| Formula | Functional | Remark | Forward activation barrier from the adsorbed reactant [eV] | Transition-state level on the energy profile, with the gas-phase reactant as zero [eV] |
|---|---|---|---|---|
| reaction Al(N(CH3)2)2(Cp)* → Al(N(CH3)2)2* + (Cp)* on Al-terminated RuAl(100) | optB88-vdW//rev-vdW-DF2 | the same calculation in rev-vdW-DF2 missed its lab check | 0.45 | -2.77 |